DFT results

When an In atom (bonded to 5 O at 2.00 to 2.48 Å) in InGaZnO₄ quenched into the amorphous state at 270 K ps⁻¹ (defect-free, quenched sample 6) is calculated with HSE06 on r²SCAN geometries (remark: such values missed their lab check, which had only other elements; a learned potential made the glass), the C_Q(¹¹⁵In) is 386 MHz.